clean NiSi(010) (Pnma setting, b the shortest axis), surface Si atom (bonded to 4 Ni and Si, and to C and B of the adsorbate; level with the adsorbate-free surface's top heavy atom) beside intact adsorbed BMe3, coverage = 0.89/nm2
functional: r2SCAN+rVV10
remark: the thin slab distorts; the surface is metastable, as it has a lower form
distance from Si to its nearest bonded Ni neighbour: 2.27 Å
d_max(Si–Ni): 2.37 Å
d_Si-Si: 2.45 Å
d(Si–C_ads): 2.16 Å
d(Si–B_ads): 2.17 Å